Calculated properties

a mean-field microkinetic model on rev-vdW-DF2 (worse than guessing on published processes) run on Mo thermal ALD on Mo(110) with MoCl₅ as the precursor and HCHO as the co-reactant, doses: 10 Pa for 2 s then 100 Pa for 10 s, with 5 s purges (remark: this model missed its lab check; saturation is unsure, as dense layers rebuild the surface; no growth of Mo, with solid MoCl2 favoured; that may be false, as this functional puts deposition too far uphill) finished: net Mo growth per cycle (100 °C) = 0.00 atoms/nm², net Mo growth per cycle (200 °C) = 0.00 atoms/nm²
harmonic transition-state theory on RPBE//rev-vdW-DF2 run on the reaction Ru(C6H6)(chd)* → Ru(chd)* + C6H6* on Ru(0001) precovered with 7.5 O per nm², 1.59 nm² cell, chd: 1,3-cyclohexadiene (remark: any barrier to entering the layer is left out; DFT didn't follow the whole path; the saddle is mainly another motion than the bond's breaking; may be too fast, as any rise to the separated fragments isn't counted) finished: log10 of the reaction probability per collision from the gas (300 °C, if the layer doesn't block it) = -21.6
transition-state theory on rev-vdW-DF2//r2SCAN+rVV10 run on a-Al₂O₃ with an OH site density of 7.2 sites/nm², reaction O-[C4H12NSi]* + HfCl4 → O-HfCl3* + [C4H12NSi]Cl at a full inhibitor layer of bis(dimethylamino)dimethylsilane (bound by SiMe2(NMe2)2 + H* → SiC4H12N* + C2H7N; 1.8 per nm²), less one molecule per cell,, 1.11 nm² supercell, gas pressure 10 Pa (remark: not checked against measurements; an unconfirmed saddle; one patch of a glass that a learned potential made; the slab has a lower form; with estimated vibrations) finished: log10 of the net rate per site in s⁻¹, ignoring competing reactions (150 °C) = -16.2, log10 of the net rate per site in s⁻¹, ignoring competing reactions (250 °C) = -10.6, log10 of the net rate per site in s⁻¹, ignoring competing reactions (350 °C) = -6.8
ωB97M-V//r2SCAN+rVV10 run on Ge(001)-(2×1)-H surface with the in-plane lattice strained +1.5% from its unstrained value, reaction H* + H* → H2(g) (recombinative desorption; both atoms leave one Ge atom) with both atoms from the first of two neighbouring top atoms that aren't dimerised (GeH-H and GeH-H), 2.64 nm² slab cell (remark: not checked against measurements; includes a rearrangement after desorption) finished: desorption energy of the gaseous product = -0.01 eV
scalar-relativistic CCSD(T) run on vanadium–nickel neutral-atom pair in isolation, lowest-energy state found, with respect to the isolated atoms (remark: not checked against measurements) finished: interaction energy (0.6 Å apart) = 559.8 eV, interaction energy (0.7 Å apart) = 305.1 eV, interaction energy (0.8 Å apart) = 176.3 eV, interaction energy (0.9 Å apart) = 104.5 eV, interaction energy (1 Å apart) = 61.53 eV, interaction energy (1.1 Å apart) = 35.46 eV
rev-vdW-DF2//r2SCAN+rVV10 run on 2×1-reconstructed clean Si(001) surface at +3.0% biaxial in-plane strain, reaction Ge (adatom) + Si (top layer) → Ge (top layer) + Si (adatom) (an adatom's exchange into the top layer), 2.51 nm² slab cell (remark: not checked against measurements; a bare dimer is flat rather than buckled in some state; on this stretched face a flat dimer may be lower) finished: reaction energy = 0.96 eV, reaction energy (to the product, at the best site found) = 0.31 eV
r2SCAN+rVV10 run on surface-hydroxylated m-ZrO₂(1̄11) (4.5 OH_br/nm²), C atom (bonded to H, O and 2 C) of intact adsorbed iPrOH, adsorption density 0.75 nm⁻² (remark: a bond of the surface opens) finished: bond length C-H = 1.10 Å, bond length C-O = 1.44 Å, bond length C-C = 1.52 Å, height above the adsorbate-free surface's top heavy atom = 1.3 Å
ωB97M-V//ωB97X-D3(BJ) run on gas-phase dissociative ionization e⁻ + Ir(Me-amd)(C2H4) → Ir(C2H4) + Me-amd⁺ (rearranged) + 2 e⁻, Me-amd: N,N'-dimethylacetamidinato (remark: not checked against measurements) finished: thermochemical threshold energy at 0 K = 11.77 eV